Calculated properties

When Fe<sub>2</sub>Co<sub>3</sub>Pt<sub>7</sub>Mn<sub>2</sub> in P4mm is calculated with PBEsol, the density of states within about 0.4 eV of the Fermi energy is 1.065 states/eV per atom, the spin polarization ratio near the Fermi energy is -34.41 % and the maximum local spin moment is 3.555 μ_B.

When Li<sub>2</sub>NbSbO<sub>6</sub> in R3 is calculated with SevenNet-0 (machine-learned potential), the cell volume per atom is 11.8 A^3/atom.

When Hf<sub>2</sub>GeSiO<sub>8</sub> in I-4m2 is calculated with mBJ, the computed bandgap is 6.84 eV.

When TiWO<sub>5</sub> in Pm (lattice fixed to that of HfWO<sub>5</sub>) is calculated with PBE, the average nearest-neighbor distance is 1.865 Å and the mean Ti-site bond distance (CN = 5) is 2.018 Å.

When HgZnS<sub>2</sub> in P3m1 (ε<sub>biax</sub> = +2% in the (11-20) plane, all other strains zero) is calculated with PBEsol (remark: doubtful: the gap is so narrow that the bands may be inverted), the direction-averaged hole mass m<sub>h</sub> (harmonic mean) is 0.123 mₑ.

We ran r²SCAN on ScAl<sub>3</sub>C<sub>3</sub> in P6<sub>3</sub>/mmc (+2.25% (0001) biaxial strain) and found that its ε<sub>zz</sub> (z normal to the (0001) plane) is -0.914 %.

When Li<sub>2</sub>Pt<sub>7</sub>Pd<sub>7</sub> in C2 (+1.5% (001) biaxial strain) is calculated with PBEsol, the density of states within about 0.4 eV of the Fermi energy is 1.044 states/eV per atom, the strain energy is 7.024 meV per atom and the average of the two in-plane principal stresses (tension taken as positive) is 5.199 GPa.

We ran MACE-MPA-0 (machine-learned potential) on GaSe in Fm-3m (remark: doubtful: it includes the strain energy of another functional's geometry) and found that its E − E(R3m) is 216.3 meV per atom.

We ran PBE on HfW<sub>2</sub>MoN<sub>4</sub> in P-3m1 and found that its density of states within about 0.2 eV of the Fermi energy is 0.358 states/eV per atom.

When a two-dimensional structure of W<sub>3</sub>S<sub>4</sub>Se<sub>2</sub> (uniaxial Δa/a<sub>0</sub> = +3%, with a the shortest lattice vector) is calculated with HSE06@PBE, the computed bandgap is 2.25 eV.

We ran PET-OMAD-S (machine-learned potential) on Ag<sub>9</sub>InSnBi in P3m1 and found that its heat of formation is 0.00 eV/atom.

We ran PBE on AlNbO<sub>4</sub> in P2<sub>1</sub>/c (remark: doubtful: it includes the strain energy of another functional's geometry) and found that its heat of formation is -2.55 eV/atom.

We ran rev-vdW-DF2 on anatase TiO<sub>2</sub> in I4<sub>1</sub>/amd (+2.4% axial strain in the [001] direction) and found that its strain energy is 1.862 meV per atom and its uniaxial stress σ (positive in tension) is 2.079 GPa.

We ran vdW-DF-cx on WIrO<sub>4</sub> in Pmmm (+1% [100] uniaxial strain, lateral dimensions fixed) and found that its density of states within about 0.4 eV of the Fermi energy is 0.483 states/eV per atom.

We ran PBE on LaLuAl2O6 in P4/mmm and found that its direction-averaged hole mass m<sub>h</sub> (harmonic mean) is 0.836 mₑ.

We ran PET-OMAD-S (machine-learned potential) on orthorhombic In1 S6 Sr2 V1 in Pmm2, No. 25 and found that its Hill shear modulus is 19.03 GPa and its Young's modulus E in the Hill approximation is 50.52 GPa.